[r²SCAN+rVV10] wurtzite Al0.75Sc0.25N with B on 8.33% of the cation sites, (0001) film at -2% biaxial strain, one quasi-random Al32Sc12B4N48 cell (remark: not checked against measurements): √(C33^D/ρ) = 9.75 km s⁻¹
[HSE] wurtzite Zn0.67Mg0.33O doped with Ti (2.08% of cation sites), charge-compensated by cation vacancies (2.08% of cation sites), zero external stress, random alloy modelled by one Zn30Mg16TiO48 SQS (remark: not checked against measurements): √(C33^D/ρ) = 6.45 km s⁻¹